We ran r²SCAN on the (110) surface of La3Os2O10 (C2/m) (ending in half a plane of La over O and O) and found that its surface energy averaged over both terminations is 1.13 J m⁻² and its mean tensile surface stress τ (in-plane average) is 0.3 N/m.

We ran r²SCAN on the (10-10) surface of Ta4AlGeC2 (P-6m2) (ending in Al (out of Ta2Al) over 2 Ta (out of Ta2Ge) and 2 C and, on the other side, ending in Ge (out of Ta2Ge) over 2 Ta (out of Ta2Al) and 2 C) and found that its surface energy averaged over both terminations is 2.07 J m⁻² and its mean tensile surface stress τ (in-plane average) is 2.5 N/m.

When the (10-11) surface of ScNi5 (P6/mmm) (ending in ScNi2 over Ni and, on the other side, ending in Ni over Ni and Ni) is calculated with r²SCAN, the surface energy averaged over both terminations is 2.22 J m⁻² and the mean tensile surface stress τ (in-plane average) is 1.7 N/m.

When a Ba$_3$AlO$_5$(101) slab (I4/mcm) (O-terminated, with O and Ba beneath and, on the other side, O-terminated, with Ba beneath) is calculated with r²SCAN, the surface energy averaged over both terminations is 0.64 J m⁻² and the mean tensile surface stress τ (in-plane average) is 0.3 N/m.

When a TiS(10-11) slab (P-6m2) (S-terminated, with Ti beneath and, on the other side, Ti-terminated, with S beneath) is calculated with r²SCAN, the surface energy averaged over both terminations is 1.57 J m⁻² and the mean tensile surface stress τ (in-plane average) is 1.7 N/m.

When a Na$_3$In$_2$(PO$_4$)$_3$(100) slab (C2/c) (O-terminated, with O and Na$_3$P beneath and, on the other side, O-terminated, with 2 O beneath) is calculated with r²SCAN, the surface energy averaged over both terminations is 0.77 J m⁻², the energy of occupied surface states above the valence band maximum is 0.87 eV, the depth of empty surface states below the conduction band minimum is 0.65 eV and the mean tensile surface stress τ (in-plane average) is 1.2 N/m.

When a Hf$_2$Al$_3$(010) slab (Fdd2) (terminated by half a layer of Hf, with Al beneath) is calculated with r²SCAN, the surface energy averaged over both terminations is 2.14 J m⁻² and the mean tensile surface stress τ (in-plane average) is 1.6 N/m.

When a MnFeAl$_{12}$(100) slab (Amm2) (Al-terminated, with MnAl$_2$ beneath and, on the other side, terminated by 2 Al, with Al and FeAl$_2$ beneath) is calculated with r²SCAN, the surface energy averaged over both terminations is 1.42 J m⁻² and the mean tensile surface stress τ (in-plane average) is 1.9 N/m.

When the (101) surface of ZnGa2SiAs4 (I-42m) (ending in half a plane of Zn over As) is calculated with r²SCAN, the surface energy averaged over both terminations is 0.94 J m⁻², the energy of occupied surface states above the valence band maximum is 0.49 eV and the mean tensile surface stress τ (in-plane average) is 0.2 N/m.

When a FeCo$_3$(100) slab (Fm-3m) (FeCo-terminated, with 2 Co beneath and, on the other side, terminated by 2 Co, with FeCo beneath) is calculated with r²SCAN, the surface energy averaged over both terminations is 2.68 J m⁻² and the mean tensile surface stress τ (in-plane average) is 3.0 N/m.

When a Ba$_3$ZrRuO$_7$(103) slab (I4mm) (terminated by half a layer of O, with Ba beneath and, on the other side, terminated by half a layer of O, with ZrO beneath) is calculated with r²SCAN, the surface energy averaged over both terminations is 1.25 J m⁻² and the mean tensile surface stress τ (in-plane average) is 0.3 N/m.

We ran r2SCAN+rVV10 on the (001) surface of BaAgAuBi2 (P21/m) (ending in half a plane of Ag over Ba and, on the other side, ending in half a plane of Ag over 2 Bi) and found that its surface energy averaged over both terminations is 0.85 J m⁻² and its mean tensile surface stress τ (in-plane average) is 0.6 N/m.